Simulation summary

We ran transition-state theory on rev-vdW-DF2//r²SCAN+rVV10 (no better than guessing on published processes) on the initial uptake of bis(ethylbenzene)molybdenum after the inhibitor bis(dimethylamino)dimethylsilane (100 Pa; a full layer wherever it stays) on uncovered W(110) vs. NH2/NH-terminated amorphous Si3N4 (4.3 and 4.3 per nm² respectively) (precursor at 10 Pa) (remark: this method missed its lab check on sticking probabilities; first steps on ideal surfaces, not a film's selectivity; one patch of a glass that a learned potential made; the slab has a lower form; this approach missed its lab check on selectivity; uptake on Si3N4 is rough; uptake on W(110) is rough) and found that its log10 of the uptake rate on W(110) over that on Si3N4 (150 °C) is 7.5, its log10 of the uptake rate on W(110) over that on Si3N4 (250 °C) is 6.1 and its log10 of the uptake rate on W(110) over that on Si3N4 (350 °C) is 5.1.